First-principles data

| Compound | Space group | System | Method | Remark | Result |
|---|---|---|---|---|---|
| LaLuAl2O6 | R32 | biaxially strained by -2.4% in the (0001) plane | r2SCAN | - | half-trace of the in-plane stress tensor (compression negative) -13.12 GPa |
| SnSi4C5 | I-4m2 | +1.5% biaxial strain in the (100) plane, other dimensions held | PBE | - | computed E_gap 1.04 eV |
| Al6Ga2P7N | Cm | [001], [010] shear strain component = +4.5% | GFN1-xTB (tight binding) | - | E_strained − E_unstrained 4.007 meV per atom; shear component of the stress tensor 1.390 GPa |
| HfMoN2 | Imm2 | - | PBEsol | doubtful: it includes the strain energy of another functional's geometry | ΔHf -1.12 eV per atom |